Simulation summary

- Au5Fe (space group No. 12): r²SCAN principal EFG component V_zz at the Fe site 3.26 ×10²¹ V/m², η_Q(Fe) 0.90
- C5H4N6O4 (space group No. 29): r²SCAN+rVV10 n(C 2p) per atom summed over filled states 2.4, occupied C 2p band centre relative to the VBM -5.10 eV, n(H 1s) per atom summed over filled states 0.6, occupied H 1s band centre relative to the VBM -5.04 eV, n(O 2p) per atom summed over filled states 4.2, occupied O 2p band centre relative to the VBM -3.98 eV
- Bi4Rh2Mg (space group No. 166): r²SCAN+rVV10 reflectance at a wavelength of 450 nm 53 %, reflectance at a wavelength of 550 nm 55 %, reflectance at a wavelength of 633 nm 62 %, reflectance at a wavelength of 650 nm 62 %
- Ni2CuK3F9 (space group No. 12): r²SCAN+U CBM effective mass 4.10 m_e
- nickel metaphosphate (space group No. 15): r²SCAN+U ⟨q_Bader⟩(Ni) 1.46 e, ⟨q_Bader⟩(P) 3.89 e, ⟨q_Bader⟩(O) -1.54 e
- NaIn2UBr8 (space group P2/m): r²SCAN+rVV10 total magnetic moment per atom 0.00 μB per atom
- HgCdSe2 (space group P3m1): HSE06 with spin–orbit coupling conduction-band effective mass along the lightest axis 0.057 m_e, m_e* (heaviest direction) 0.063 m_e, electron density-of-states effective mass 0.053 m_e, electron effective density of states (Nc) at 300 K 3.1e+17 cm^-3, hole effective mass m_p* 0.77 m_e, effective mass of holes m_h along the lowest-mass direction 0.63 m_e
- Ni14WTi (space group No. 123): r²SCAN principal EFG component V_zz at the Ti site -0.59 ×10²¹ V/m², η_Q(Ti) 0.00, Ti quadrupolar coupling magnitude 3.54 MHz, max. NQR freq. (Ti) 0.759 MHz